First-principles data

Formula & System & Method & Remark & Disproportionation energy U_eff for 2 D^q → D^(q+1) + D^(q−1), q = -2 [eV] \\
\hline
a Si vacancy near the interface of SiO2 on the polar faces of 4H-SiC (model 4) & 1.3 Å into the 4H-SiC from interface 2, the C face, (000-1), of 4H-SiC against SiO2, at a site bonded to 4 C & r²SCAN & one site in one model; the defect moves or rebonds away from this site; the same calculation in HSE06 missed its lab check & 0.37 \\